Computed values

With rSCAN, we obtain for KCuP [P63/mmc] a density of states N(E) averaged over approximately E_F ± 0.2 eV of 0.618 states/eV per atom. With WC, we obtain for A7 Sb (remark: doubtful) a density of states N(E) averaged over approximately E_F ± 0.2 eV of 0.081 states/eV per atom. With DFT (PBEsol), we obtain for IrHg2 [P4/mmm, no. 123] a density of states N(E) averaged over approximately E_F ± 0.2 eV of 0.480 states/eV per atom, a VRH shear modulus G of 53.04 GPa, a Young's modulus (Voigt–Reuss–Hill average) of 140.0 GPa, a c11 of 227.6 GPa, a c12 of 37.98 GPa and a c13 of 102.8 GPa. With AM05, we obtain for YGa2 [P6/mmm, no. 191] (biaxially strained by +2.4% in the (0001) plane) a density of states N(E) averaged over approximately E_F ± 0.2 eV of 0.470 states/eV per atom, an avg. Fermi velocity v_F of 6.050 10⁵ m/s, an energy relative to the unstrained structure of 5.731 meV/atom and an average of the two in-plane principal stresses (tension taken as positive) of 0.774 GPa. Calculations on AlB2-type ZrB2 [P6/mmm] with DFT (PBE) yield a density of states N(E) averaged over approximately E_F ± 0.2 eV of 0.098 states/eV per atom, a ħω_p (directional average) of 4.416 eV, a Drude ħω_p (ab-plane component) of 4.480 eV, a Drude plasma frequency for light polarized along c of 4.285 eV, an orientation-averaged ρλ product of 23.10 10⁻¹⁶ Ω m² and a basal-plane resistivity scaling figure of merit (ρ_0λ) of 22.42 10⁻¹⁶ Ω m². Calculations on AgSn3 [I4/mmm, no. 139] with DFT (PBEsol) yield a density of states N(E) averaged over approximately E_F ± 0.2 eV of 0.457 states/eV per atom, an avg. Fermi velocity v_F of 10.22 10⁵ m/s, a ħω_p (directional average) of 7.908 eV, a Drude ħω_p (ab-plane component) of 7.953 eV, a Drude plasma frequency for light polarized along c of 7.817 eV and an orientation-averaged ρλ product of 9.427 10⁻¹⁶ Ω m². With rSCAN, we obtain for tetragonal TiH2 a density of states N(E) averaged over approximately E_F ± 0.2 eV of 0.333 states/eV per atom and an avg. Fermi velocity v_F of 2.748 10⁵ m/s. Calculations on AgCu2Al [P-3m1, no. 164] with DFT (PBEsol) yield a density of states N(E) averaged over approximately E_F ± 0.2 eV of 0.274 states/eV per atom, an avg. Fermi velocity v_F of 7.985 10⁵ m/s, a VRH shear modulus G of 44.70 GPa, a Young's modulus (Voigt–Reuss–Hill average) of 120.3 GPa, a c11 of 180.5 GPa and a c12 of 108.2 GPa. Calculations on Ta2WRu [P4/mmm, no. 123] with DFT (r2SCAN) yield a density of states N(E) averaged over approximately E_F ± 0.2 eV of 0.364 states/eV per atom, a VRH shear modulus G of 110.1 GPa, a Young's modulus (Voigt–Reuss–Hill average) of 290.2 GPa, a c11 of 447.9 GPa, a c12 of 191.9 GPa and a c13 of 164.2 GPa. With DFT (r2SCAN), we obtain for NiCuAl [P3m1, no. 156] a density of states N(E) averaged over approximately E_F ± 0.2 eV of 0.500 states/eV per atom and an avg. Fermi velocity v_F of 5.217 10⁵ m/s. With DFT (PBE), we obtain for GeIn [Pm-3m] a density of states N(E) averaged over approximately E_F ± 0.2 eV of 0.507 states/eV per atom and an avg. Fermi velocity v_F of 11.97 10⁵ m/s. With optB86b-vdW, we obtain for CaF2-type PtAl2 a density of states N(E) averaged over approximately E_F ± 0.2 eV of 0.395 states/eV per atom and an avg. Fermi velocity v_F of 9.877 10⁵ m/s. Calculations on fcc Ir with DFT (PBEsol) yield a density of states N(E) averaged over approximately E_F ± 0.2 eV of 0.893 states/eV per atom, an avg. Fermi velocity v_F of 8.022 10⁵ m/s, a VRH shear modulus G of 243.2 GPa, a Young's modulus (Voigt–Reuss–Hill average) of 604.5 GPa, a c11 of 646.6 GPa and a c12 of 264.0 GPa. Experimentally, Ir (Fm-3m) has a shear modulus of 209 GPa (polycrystal, 298 K), a Young's modulus of 530 GPa (fcc, approximate), a C11 of 580 GPa (fcc, 298 K) and a C12 of 242 GPa (single crystal, 300 K). With vdW-DF, we obtain for NbRe [Cmme, no. 67] a density of states N(E) averaged over approximately E_F ± 0.2 eV of 0.869 states/eV per atom and an avg. Fermi velocity v_F of 4.809 10⁵ m/s. With DFT (PBE), we obtain for HfB [Fm-3m, no. 225] (constrained to the HfC lattice) a density of states N(E) averaged over approximately E_F ± 0.2 eV of 0.492 states/eV per atom and an avg. Fermi velocity v_F of 7.279 10⁵ m/s. Calculations on Ag [Fm-3m, no. 225] (external pressure of 3 GPa) with WC yield a density of states N(E) averaged over approximately E_F ± 0.2 eV of 0.260 states/eV per atom and an avg. Fermi velocity v_F of 14.23 10⁵ m/s.